First-principles data

formula  case  functional  remark  s contribution to the local spin moment in the PAW sphere [electrons]  np↑ − np↓ within the atomic PAW sphere [electrons]  on-site d spin population (PAW sphere) [electrons]
a-InGaZnO4 (low density, 4.75 g/cc)  In atom (neighbours O at 2.05, 2.09, 2.10 and 2.16 Å; H at 2.25 Å; nearest metal Ga at 3.23 Å; 2.25 Å from the defect) at an O vacancy holding one H (charge 0; as H on metal; the missing O was bonded to 2 In and 1 Ga; nearest metals Ga at 1.6 Å, In at 2.3 Å, In at 3.2 Å, Ga at 3.3 Å and In at 3.6 Å)  LAK on r2SCAN geometries  a learned potential made the glass; this form is never the stable one in HSE06  0.010  0.006  0.001